Computed values

Calculations on Al2AsSb in R3m with PBE+D3(BJ) yield a directional harmonic mean hole mass ⟨1/mh*⟩⁻¹ of 0.201 m₀. With GGA-PBE, we obtain for CdZnSn2O6 in R3 a directional harmonic mean hole mass ⟨1/mh*⟩⁻¹ of 2.585 m₀. With r²SCAN, we obtain for orthorhombic In3P2As in Pmn21 a directional harmonic mean hole mass ⟨1/mh*⟩⁻¹ of 0.128 m₀ and a total-energy difference E − E(ordered Pmm2) of -0.619 meV atom⁻¹. Calculations on rhombohedral In4GaAl2P7 in R3m (external pressure of 1 GPa) with GGA-PBE yield a directional harmonic mean hole mass ⟨1/mh*⟩⁻¹ of 0.222 m₀.